- initially bare Mo(100), then modified (added F: 2.5 per nm²), recoil ejection of Mo from the surface, kick along the outward normal to the Mo atom, which has 9 Mo-Mo and 1 Mo-F bonds to the surface and lies 1.70 Å below the highest atom, 0.79 nm² cell at 0 K: r2SCAN mean length of its Mo-Mo bonds to the surface (before the kick) 2.92 Å, length of its Mo-F bond to the surface (before the kick) 2.15 Å, Bader charge of the kicked Mo (before the kick) 0.24 e, mean Bader charge of the F bonded to it (before the kick) -0.72 e, mean Bader charge of the Mo bonded to it (before the kick) 0.06 e